r2SCAN+rVV10 gives the reaction O-H* + SiH2I2 → O-SiH2I* + HI (first ligand exchange) on amorphous SiO2 with 4.1 OH per nm² (1.45 nm² cell) (remark: this method missed its lab check on barriers; one patch of a glass that a learned potential made) an activation energy from the adsorbed state of 0.87 eV, a transition state energy with respect to the isolated reactants of 0.17 eV, a reverse barrier from the adsorbed products of 0.81 eV and an overall energy barrier including desorption (largest rise from any state to a later one) of 0.87 eV.